With HSE06 ΔSCF on r²SCAN+rVV10 geometries, we obtain for an O atom (bonded to Ru, and to Ga of the surface) of intact adsorbed RuO4 on clean a-InGaZnO4 slab (coverage 0.86 per nm²) (remark: its lab check passed, but had no case like this; one small patch, and a learned potential made the glass; less sure, as electrons probably drifted into a level that the hole pulls down) an O 1s BE (vs. E_vac of the adsorbate-free surface, one-point calibration to experiment) of 536.80 eV and an O 1s binding energy shift relative to the substrate peak of 0.76 eV.
Calculations on the Ca_Pb defect at a head-to-tail 90° (101) domain wall in tetragonal PbTiO3 (charge 0, defect at (0, 0, 0) of the non-polar parent's cell, one defect per 89 Å² of wall) with PBEsol on r²SCAN+rVV10 geometries (remark: not checked against measurements) yield a defect–domain-wall binding energy (positive = attractive) of 0.001 eV and an absolute domain-to-domain energy difference of the defect of 0.002 eV.
Calculations on the recoil ejection of HCl from the surface of α-cristobalite SiO2(101) with 4.9 single silanols per nm², then modified (added HCl: 3.7 per nm²) (kick along the outward normal to the group HCl as a whole, which has no covalent bonds to the surface and whose Cl is outermost, 1.63 nm² cell at 0 K, one trajectory after a recoil of 0.7592 eV) with r²SCAN molecular dynamics yield a ΔE_pot(t = 26.8 fs) of 0.08 eV, a ΔE_pot(t = 55.3 fs) of 0.21 eV, a ΔE_pot(t = 86.8 fs) of 0.31 eV, a ΔE_pot(t = 124.3 fs) of 0.38 eV, a ΔE_pot(t = 169.3 fs) of 0.42 eV and a ΔE_pot(t = 221.8 fs) of 0.44 eV.
Calculations on a single substitutional As impurity in the surface plane of Ir(100) (As relaxes off the site) with rev-vdW-DF2 (remark: the real surface reconstructs, unlike this one) yield a h_As above the clean-surface top atomic plane of 1.45 Å, a deviation of the arsenic atom from the regular lattice position of 2.35 Å, an As–Ir nearest-neighbour distance of 2.43 Å, a Bader charge on As of 0.25 e and a maximum host-atom displacement of 0.06 Å.
With DFT (r2SCAN), we obtain for Cu substituting for Al at the Σ5 (310)[001] symmetric tilt grain boundary in L12 Al3Sc (substituting on the most open Al site, one solute atom per 1.06 nm²) (remark: not checked against measurements) a segregation energy E_seg (zero: solute substituting in bulk Al3Sc, negative: bound) of -0.11 eV.
With r²SCAN + a Boltzmann size-effect model, we obtain for B1 Pd2 (space group Pnnm, No. 58) (averaged over orientations, single crystal with fully diffuse surfaces) (remark: not checked against measurements; its bulk resistivity comes from a calculation that missed its lab check) a resistivity at 295 K for a film thickness of 5 nm of 28.3 uOhm cm, a resistivity at 295 K for a film thickness of 10 nm of 21.1 uOhm cm, a resistivity at 295 K for a film thickness of 20 nm of 17.2 uOhm cm and a resistivity at 295 K for a film thickness of 50 nm of 14.9 uOhm cm.
With scalar-relativistic ωB97M-V, we obtain for a free pair of neutral argon and calcium atoms (lowest electronic state found, spin-unrestricted) (remark: unlike r2SCAN's) a number of spin-up minus spin-down electrons with the atoms 0.2 Å apart of 0.00 and a number of spin-up minus spin-down electrons with the atoms 0.25 Å apart of 0.00.
Calculations on solid HfCl4 (chain structure, space group P2/c, 2 formula units per primitive cell) with r²SCAN+rVV10//rev-vdW-DF2 (remark: the same calculation in rev-vdW-DF2 missed its lab check on differences between like compounds; melting and decomposition are ignored) yield a log10 VP (Pa, 25 °C) of -3.4, a log10 VP (Pa, 75 °C) of -0.7, a log10 VP (Pa, 125 °C) of 1.2, a log10 VP (Pa, 175 °C) of 2.7 and an equilibrium sublimation temperature at p = 1 Torr of 428 K.
With LAK on r²SCAN geometries, we obtain for an In atom (with a share of the trapped electrons; neighbours O at 2.24, 2.30, 2.51 and 2.54 Å; nearest metal Ga at 3.23 Å; 3.88 Å from the defect) at interstitial H (charge -1; as a hydroxyl; nearest metals Ga at 2.4 Å, In at 2.6 Å, In at 2.7 Å, Ga at 2.8 Å and Ga at 2.9 Å) in amorphous In-Ga-O with In:Ga = 1:1 (remark: such values missed their lab check, which had only other elements; a learned potential made the glass; the structure isn't a minimum in HSE06; metals trap two of the electrons, and in HSE06 such forms are almost never as stable as charge +1; includes a lasting rearrangement of the glass; the sign means little, as η is near 1) a C_Q(¹¹⁵In) of 284 MHz and a η (EFG) of 0.93.
With r²SCAN + SOC, we obtain for ZrMoSi (space group Pnma) (r2SCAN structure, axes b < a < c) a specific Sharvin conductance, (111) plane of 0.314 ×10¹⁵ S/m².
Calculations on a Si atom (bonded to 1 H at 1.48 Å, 2 O at 1.64 to 1.65 Å and 1 Si at 2.34 Å; 1.4 Å into the amorphous SiO2 from the interface) in a stack of SiO2 on Si(111) with hybrid DFT (HSE06) (remark: one small model of the interface) yield an IAO partial charge on Si in the ground state of 1.18 e.
With PBEsol ΔSCF on r²SCAN+rVV10 geometries, we obtain for a C atom (in C13H17Hf; bonded to H, 2 C and Hf; one of 8 alike) of the adsorbed product of the step O-H* + Hf(MeCp)2Me(OMe) → O-Hf(MeCp)2Me* + MeOH on hydroxylated monoclinic HfO2(-111), with 2.3 terminal OH and 2.3 bridging OH per nm² (coverage 0.76 per nm²) (remark: not checked against measurements; the product may have lower forms) a core-level C 1s binding-energy shift (relative to C bonded to H, 2 C and Hf in gaseous Hf(MeCp)2Me(OMe), 1.42, 1.42 and 2.50 Å from its heavy neighbours) of -0.32 eV.
Calculations on a Si-on-N substitution in Al7 Ga1 N8 (space group Cm, No. 8) (an ordered alloy, on the 2a site with 3 Al + 1 Ga neighbours at a mean 1.91 Å, in the growth that favours it most, with chemical potentials relative to the elements of -1.24 eV for Si and -1.3 eV for N) with r²SCAN with HSE06 band edges (remark: not checked against measurements) yield a formation energy in the +2 charge state with the Fermi level at the valence band maximum of 5.15 eV, a formation energy in the +1 charge state with the Fermi level at the valence band maximum of 6.63 eV and a formation energy in the -1 charge state with the Fermi level at the valence band maximum of 11.65 eV.
Calculations on a surface Si atom (bonded to 3 N, and to O of the adsorbate; 2.4 Å below the adsorbate-free surface's top heavy atom) beside reacted W(CO)6 (inserted into a surface Si-N bond) on a-Si3N4 with 4.3 NH2/nm² and 4.3 NH/nm² (coverage 0.86 per nm²) with r²SCAN+rVV10 (remark: one small patch, and a learned potential made the glass; the surface is metastable, as it has a lower form; other products may be lower) yield a minimum Si–N bond length of 1.68 Å, a largest bond length d(Si–N) of 1.71 Å and a d(Si–O_ads) of 1.69 Å.
With scalar-relativistic r²SCAN, we obtain for a free pair of neutral cadmium and rhenium atoms (lowest electronic state found, relative to the separate atoms) (remark: not checked against measurements) an interaction energy ΔE_int at 0.9 Å of 430.8 eV and an interaction energy ΔE_int at 1 Å of 267.5 eV.
With harmonic transition-state theory on rev-vdW-DF2, we obtain for the reaction of adsorbed MoO2(NH3)Br to form adsorbed MoO2(HBr)(NH2) at the molybdenum/nitrogen-terminated (001) face of beta-phase Mo2N (remark: this method missed its lab check on barriers; only an estimate, as no saddle converged) a log10 of the forward rate coefficient in s⁻¹ at 200 °C of -26.6, a log10 of the forward rate coefficient in s⁻¹ at 300 °C of -19.4, a log10 of the forward rate coefficient in s⁻¹ at 400 °C of -14.4 and a 300 °C reverse rate constant, log10(k/s⁻¹) of -8.3.
Calculations on a Zn atom (bonded to 5 O; 3.32 Å from the defect) at interstitial H (charge +1; as a hydroxyl; nearest metals Zn at 2.3 Å, Ga at 2.4 Å, Ga at 2.7 Å, Zn at 2.8 Å and Zn at 3.2 Å) in amorphous oxide with a metal composition of In:Ga:Zn = 1:1:4 with DFT (r2SCAN) (remark: such values missed their lab check; a learned potential made the glass; includes a lasting rearrangement of the glass) yield a ⁶⁷Zn quadrupolar coupling constant C_Q of -13.3 MHz and a η (EFG) of 0.36.
With r²SCAN+rVV10, we obtain for polar o-Hf0.5Zr0.5O2 with 3.12% of the cations replaced by Mg and 1.56% of the O sites left vacant as compensation ((001) film at +2% biaxial strain, one quasi-random Zr16Hf15MgO63 cell, single domain, axis 1 the long one and 3 along the polarization as counted from fluorite) (remark: not checked against measurements) a C11 of 256 GPa, a C22 of 362 GPa, a C33 of 355 GPa, a C23 of 108 GPa, a C13 of 72 GPa and a C12 of 76 GPa.
Calculations on a Sb-on-Ga substitution in β-gallium sesquioxide (octahedral Ga site, charge +2, no free-carrier scattering, 1e20 defects/cm³, averaged over directions) with r²SCAN + T-matrix and Boltzmann transport (remark: this method missed its lab check on dopants that give free carriers; the defect's scattering is probably a little low; probably a little high, from the phonon mesh) yield a reduction in lattice thermal conductivity at 300 K of 9.5 % and an excess thermal resistivity at 300 K of 5.6 m K/kW.
With scalar-relativistic LDA, we obtain for a free pair of neutral silicon and tin atoms (lowest electronic state found, classical scattering by the repulsive part of the potential, by centre-of-mass energy) (remark: not checked against measurements) a transport cross section at 100 eV of 3.81 Å², a transport cross section at 300 eV of 2.33 Å² and a transport cross section at 1000 eV of 1.22 Å².
With DFT-PBEsol, we obtain for hexagonal rhodium monoboride (remark: not checked against measurements) an aa component of the squared intraband plasma frequency, (ħω_p,aa)² of 20.6 eV² and a (ħω_p,c)² of 28.2 eV².
Calculations on a free pair of neutral cobalt and platinum atoms (lowest electronic state found, spin-unrestricted) with scalar-relativistic Hartree-Fock (remark: unlike r2SCAN's) yield a number of spin-up minus spin-down electrons with the atoms 0.6 Å apart of 3, a number of spin-up minus spin-down electrons with the atoms 1.5 Å apart of 5 and a number of spin-up minus spin-down electrons with the atoms 1.6 Å apart of 5.
With ωB97M(2)//PBE0-D3(BJ), we obtain for the gas-phase reaction InMe(NH2)2 → In(NH2)2 + Me (remark: not checked against measurements) a BDE at 298 K of 273.3 kJ mol⁻¹.
With DFT (r2SCAN), we obtain for an O vacancy with added H near the interface of Al2O3 on GaN(0001) (0.8 Å into the amorphous Al2O3 from interface 1, the Ga face, (0001), of GaN against Al2O3) (remark: one site in one model; not checked against measurements) a binding energy (positive if bound) relative to interstitial H 5.1 Å into the amorphous Al2O3 (Fermi level at the CBM of GaN) of 0.51 eV.
Calculations on an O vacancy with extra NH, near the a-HfO2/a-InGaZn4O7 interface (0.6 Å into the amorphous InGaZn4O7 from interface 1) with DFT (r2SCAN) (remark: one site in one model; shallow levels aren't counted; the passivant doesn't stay bonded at the defect; includes a wider rearrangement of the stack) yield a stable charge state at the VBM of amorphous InGaZn4O7 of 4 e and a stable charge state with the Fermi level at the conduction band minimum of a-InGaZn4O7 of 0.00 e.
Calculations on layered hexagonal (held flat) AlN with Lu on 8.33% of the cation sites (clamped to the wurtzite phase's (0001) plane at +1% biaxial strain, one quasi-random Al44Lu4N48 cell) with DFT (r2SCAN) (remark: the same calculation in HSE06 missed its lab check) yield a theoretical band gap (counting any defect levels) of 3.36 eV.
Calculations on an In atom (neighbours O at 2.09, 2.18, 2.24, 2.26 and 2.33 Å; H at 1.87 Å; nearest metal In at 3.06 Å; 1.87 Å from the defect) at an O vacancy holding two H (charge 0; as two H on metals; the missing O was bonded to 3 In; nearest metals In at 2.0 Å, In at 2.4 Å, In at 2.5 Å, In at 2.6 Å and In at 3.1 Å) in amorphous oxide with a metal composition of In:Ga:Zn = 5:1:6 with DFT (r2SCAN) (remark: such values missed their lab check, which had only other elements; a learned potential made the glass; includes a lasting rearrangement of the glass) yield a C_Q(¹¹⁵In) of -176 MHz and a η (EFG) of 0.66.
With r²SCAN+rVV10, we obtain for an adatom of Si on free-standing monolayer 2H-MoS2 (remark: not checked against measurements) a formation energy when neutral (from diamond-structure Si) of 3.28 eV.
With CCSD(T)//ωB97X-D3(BJ), we obtain for the gas-phase ion-pair formation e⁻ + AlMe2(NEtMe) → AlMe(NEtMe)⁺ + CH3⁻ + e⁻ (remark: not checked against measurements) a thermodynamic threshold (T = 0 K) of 9.44 eV.
With ωB97M-V//ωB97X-D3(BJ), we obtain for the gas-phase dissociation AlMe2(CF3)⁻ → AlMe2 + CF3⁻ (remark: not checked against measurements) a dissociation energy at 0 K of 2.40 eV.
Calculations on thin melt-quenched Si3N4 liner on CsCl-type IrAl(110) (layer of 47 atoms per nm², mean of 2 samples, 101 Å² surface cell) with PBEsol + SOC + Boltzmann transport (remark: the same calculation in r2SCAN missed its lab check on pure metals; a learned potential made the layer; a wider cell would probably scatter more) yield a non-specularity 1 − p of electron scattering (0 if specular) of 0.426, a thickness-normalized surface resistivity contribution, Δρ·t per surface, thick film, current-direction average of 18.51 μΩ cm nm, a surface-scattering contribution to the resistivity–thickness product per surface, thick-film limit, current along [001] of 14.62 μΩ cm nm and a surface-scattering contribution to the resistivity–thickness product per surface, thick-film limit, current along [1-10] of 22.26 μΩ cm nm.
With scalar-relativistic PBE0, we obtain for a free pair of neutral scandium and rhodium atoms (lowest electronic state found, head-on collision, by centre-of-mass energy) (remark: not checked against measurements) a closest-approach distance at 1 eV of 1.535 Å, a closest-approach distance at 3 eV of 1.489 Å, a closest-approach distance at 10 eV of 1.382 Å, a closest-approach distance at 30 eV of 1.225 Å, a closest-approach distance at 100 eV of 1.006 Å and a closest-approach distance at 300 eV of 0.800 Å.